Computed values

We ran r2SCAN+SOC on a substitutional gold impurity at the scandium site in scandium monotelluride (ScTe) (space group P6$_{3}$/mmc, #194) (1 in 16) and found that its density of states within about 0.4 eV of the Fermi level is 0.642 states/eV per atom.
We ran r2SCAN+SOC on Pb substituting for Sb in Hf2GeSb (space group R3m) (1 in 13) and found that its density of states within about 0.4 eV of the Fermi level is 0.500 states/eV per atom.
When Mg$_{2}$NiSi (10$\bar{1}$0) (space group P6$_{3}$/mmc, #194) (3.5 Å film) is calculated with v2-sregTM, the density of states within about 0.4 eV of the Fermi level is 0.432 states/eV per atom.
We ran GGA-PBEsol on a substitutional manganese impurity at the nickel site (next to 12 Ni) in Ni$_{7}$Sn (space group Fm$\bar{3}$m, #225) (1 in 28) and found that its density of states within about 0.4 eV of the Fermi level is 1.356 states/eV per atom, its spin polarisation near the Fermi level is -24.53 % and its largest spin moment on one atom is 3.112 μB.